DFT (r2SCAN) gives Sr5Nb5O17 (space group Pnnm) a volume-normalized absorption cross section of a small nanosphere in water (400–700 nm) of 0.15 μm²/μm³ and a volume-normalized absorption cross section of a small nanosphere in water (700–1350 nm) of 3.5 μm²/μm³.